Simulation summary

Y₂Si₂O₇ (YDS) (No. 11), Sc replacing Y, 1 in every 8 substituted
functional: r2SCAN+D3(BJ)-ATM
substitutional energy: 0.88 eV

Hf₆TiMoC₆N₂ (No. 44)
functional: PBEsol
electronic DOS in a window of about ±0.4 eV centered on the Fermi energy: 0.297 states/eV per atom
E_mix (ref. Hf₃MoC₃N and Hf₃TiC₃N, both Amm2): -0.687 meV atom⁻¹

BaFe₂Se₄ (barium iron selenide) (No. 87), (100) surface plane, thickness t = 7.7 Å
functional: PBEsol
remark: doubtful: the cells may be in different spin or electronic states, so their differences needn't come from the stated change
work function Φ: 4.46 eV

KNaTl₂O₂ (potassium sodium thallium oxide) (No. 8), (010) surface plane, thickness t = 5.3 Å
functional: SOGGA
remark: doubtful: it includes the strain energy of another functional's geometry
E_surf: 0.40 J m-2

AuGaTe₃ (gold gallium telluride) (No. 2), (010) surface plane, thickness t = 19.2 Å
functional: r2SCAN
VBM depth below vacuum: 4.73 eV

Lu₃Te₂SeH₃ (No. 155)
functional: r2SCAN+rVV10
remark: doubtful
CBM effective mass: 0.23 mₑ

Ag4In5, (100) film, about 10 Å thick
functional: TM
remark: doubtful
electronic DOS in a window of about ±0.2 eV centered on the Fermi energy: 0.389 states/eV per atom

Cs3RbK2Sb2 (P3m1), Ca substituting for K (site 1 of 2), 1 in 8
functional: r2SCAN
remark: doubtful: the moment doesn't fit the electron count, so bands are partly filled on this k-mesh
calculated largest Eg near the Fermi energy: 0.317 eV
calculated electronic gap between occupied and empty levels: 0.000 eV

ZrNbRuC (P-6m2), (11-20) surface, 7.8 Å film
functional: MACE-MPA-0 (machine-learned potential)
E_surf: 2.00 J m-2

Al₄NP₃ (No. 160), (112̄0) surface plane, thickness t = 5.5 Å
functional: PBEsol
E_surf: 0.85 J m-2

chalcopyrite silver aluminum disulfide, vanadium replacing Al, 1 in every 8 substituted
functional: r2SCAN
cell spin magnetic moment: 2 μB
highest spin magnetic moment among all atomic sites: 1.757 μB

TiNiSi (P-62m), (10-10) surface, 5.2 Å film
functional: HISS
electronic DOS in a window of about ±0.2 eV centered on the Fermi energy: 0.424 states/eV per atom

PtPS (No. 198), (001) surface plane, thickness t = 11.6 Å
functional: sX-LDA
calculated Eg: 0.24 eV

intermetallic ScNi₈Au₃ (No. 160), neutral vacant Ni site (site 1 of 4), 36-atom supercell
functional: r2SCAN
electronic DOS in a window of about ±0.4 eV centered on the Fermi energy: 0.903 states/eV per atom
spin polarization near the Fermi level: -46.63 %
cell spin magnetic moment: 9.788 μB
highest spin magnetic moment among all atomic sites: 0.595 μB

Zr4GaSnN2 (P-6m2), neutral Zr-on-Ga antisite, 32-atom cell
functional: HSE12s
electronic DOS in a window of about ±0.4 eV centered on the Fermi energy: 0.389 states/eV per atom

CsPbBr3 (Cmcm), S substituting for Br (4-fold site), 1 in 18
functional: r2SCAN
a-axis lattice constant: 4.517 Å
b lattice parameter: 15.07 Å
c-axis lattice parameter: 11.26 Å
average of the 2 shortest interatomic distances from the doping site: 2.643 Å
lattice volume change on a per-atom basis: -1.500 %